Calculated properties

GaF3(01-12) with one added GaF3 unit, reaction Ga* + 3 F* + 3 SiBr4(g) → GaBr3(g) + 3 SiFBr3(g) at the added Ga atom (originally bonded to 6 F), 2.01 nm² cell by RPBE//r2SCAN+rVV10 (remark: r2SCAN+rVV10 missed its lab check on which materials etch) => overall ΔE per removed atom -1.94 eV
solid ZrO2 (space group P21/c), etch reaction ZrO2(s) + 4 CH3OH(g) → Zr(OCH3)4(g) + 2 H2O(g) by r2SCAN+rVV10 => overall ΔE per removed atom 1.79 eV
hexacoordinate site on the (100) face of ScF3, reaction Sc* + 3 F* + SiBr4(g) → Sc vacancy + ScF2Br(g) + SiFBr3(g) at a top Sc atom (originally bonded to 6 F), cell area 1.62 nm² by r2SCAN+rVV10 (remark: this method missed its lab check on which materials etch; includes a rearrangement of the surface; the vacancy's form may be peculiar to r2SCAN+rVV10) => overall ΔE per removed atom 4.08 eV
(100) surface of HfF4 with one extra HfF4 unit, reaction Hf* + 4 F* + 3 SiI4(g) → HfFI3(g) + 3 SiFI3(g) at the added Hf atom (originally bonded to 6 F), cell area 1.52 nm² by r2SCAN+rVV10 (remark: this method missed its lab check on which materials etch) => overall ΔE per removed atom 1.38 eV
(111)-oriented SrF2 surface, reaction Sr* + 2 F* + NH3(g) → Sr vacancy + SrF(NH2)(g) + HF(g) at a top Sr atom (originally bonded to 7 F), cell area 1.29 nm² by RPBE//r2SCAN+rVV10 (remark: r2SCAN+rVV10 missed its lab check on which materials etch) => overall ΔE per removed atom 6.69 eV
α-AlF3(01-12) at its sixfold site, reaction Al* + 3 F* + 2 SiH4(g) → Al vacancy + AlH2F(g) + 2 SiH3F(g) at a top Al atom (originally bonded to 6 F), 1.92 nm² cell by ωB97M-V//r2SCAN+rVV10 (remark: r2SCAN+rVV10 missed its lab check on which materials etch) => overall ΔE per removed atom 6.58 eV
solid CuO (space group P21/c), etch reaction CuO(s) + 2 HCl(g) + 2 NH3(g) → CuCl2(NH3)2(g) + H2O(g) by RPBE//r2SCAN+rVV10 (remark: only r2SCAN+rVV10 has a lab check's verdict; r2SCAN+rVV10 distorts this crystal's cell) => overall ΔE per removed atom -1.98 eV
solid CoF2 (space group P42/mnm), etch reaction CoF2(s) + CH4(g) → CoF(CH3)(g) + HF(g) by HSE06-D3(BJ)//r2SCAN+rVV10 (remark: only r2SCAN+rVV10 has a lab check's verdict) => overall ΔE per removed atom 4.47 eV
bare anatase TiO2(101) surface, reaction Ti* + 4 CF3COOH(g) → Ti vacancy holding 4 H + Ti(CF3COO)4(g) at a top Ti atom (originally bonded to 5 O), cell area 1.55 nm² by r2SCAN+rVV10 (remark: this method missed its lab check on which materials etch; the last uptake includes an O atom's return to its site) => overall ΔE per removed atom -0.80 eV
bulk LaCl3 (space group P63/m), etch reaction LaCl3(s) + 2 CH3COOH(g) → LaCl(CH3COO)2(g) + 2 HCl(g) by r2SCAN+rVV10 => overall ΔE per removed atom 3.05 eV
fluorinated rutile SnO2(110), with 9.3 F per nm², reaction Sn* + 4 F* + 4 CH3SH(g) → Sn vacancy + Sn(SCH3)4(g) + 4 HF(g) at a top Sn atom (originally bonded to 5 O and 1 F), 1.29 nm² cell by r2SCAN+rVV10 (remark: this method missed its lab check on which materials etch; sensitive to the slab's thickness) => overall ΔE per removed atom 5.39 eV
bulk CuCl (space group F-43m), etch reaction CuCl(s) + SMe2(g) → CuCl(SMe2)(g) by RPBE//r2SCAN+rVV10 (remark: only r2SCAN+rVV10 has a lab check's verdict) => overall ΔE per removed atom -0.30 eV
solid SnF4 (space group I4/mmm), etch reaction SnF4(s) + 2 PEt3(g) → SnF4(PEt3)2(g) by r2SCAN+rVV10 => overall ΔE per removed atom -0.93 eV
β-ZrF4(-111) slab, reaction Zr* + 4 F* + 3 SiI4(g) → Zr vacancy + ZrFI3(g) + 3 SiFI3(g) at a top Zr atom (originally bonded to 6 F), cell area 1.80 nm² by ωB97M-V//r2SCAN+rVV10 (remark: r2SCAN+rVV10 missed its lab check on which materials etch) => overall ΔE per removed atom 2.08 eV
fluorinated (111)-oriented slab of bixbyite In2O3 with 3.4 × 10¹⁴ fluorine atoms per cm², reaction In* + 3 F* + 2 H2O(g) → In vacancy + InF(OH)2(g) + 2 HF(g) at a top In atom (originally bonded to 3 O and 3 F), cell area 1.78 nm² by HSE06-D3(BJ)//r2SCAN+rVV10 (remark: r2SCAN+rVV10 missed its lab check on which materials etch) => overall ΔE per removed atom 6.63 eV
bare MgO(100), reaction Mg* + 2 Hdmae(g) → Mg vacancy holding 2 H + Mg(dmae)2(g) (dmae = 2-dimethylaminoethoxide) at a top Mg atom (originally bonded to 5 O), 1.41 nm² cell by HSE06-D3(BJ)//r2SCAN+rVV10 (remark: r2SCAN+rVV10 missed its lab check on which materials etch) => overall ΔE per removed atom 1.63 eV